Computed values

Crystal & Case & Theory & Remark & Reactive adsorption energy from the gas (negative if exothermic) [eV] \\
\hline
OH on α-cristobalite SiO$_{2}$(101) with 4.9 Si-CH$_{3}$/nm² & coverage 0.61 per nm², reacted: its O on 1 Si, CH3 came loose from the slab, and in the surface 1 Si-C bond opened & ωB97M-V//r²SCAN+rVV10 & not checked against measurements; other products may be lower & -1.96 \\